At the HSE level, cubic rubidium telluride shows an electronic dielectric constant of 3.18, a refractive index n of 1.78, a birefringence of 0.000, a reflectance in the transparent region below the gap of 0.079 and an electronic polarizability volume of 15.3 Å³ per formula unit.

According to r²SCAN, CsSiB3O7 (Pna21) has a refractive index for light polarized along the a axis of 1.526, an index of refraction for b-polarized light of 1.552 and an index of refraction for c-polarized light of 1.577.

According to r2SCAN and PBEsol+U, CrO(SeO4) (P-1) has a static dielectric constant ε_0 of 21.

At the r2SCAN+rVV10 level, orthorhombic barium aluminum phosphide (Ba₃Al₂P₄) (Pnma) shows a nearest-neighbour bond length d(Al–P) of 2.37 Å and a nearest-neighbour bond length d(Ba–P) of 3.14 Å.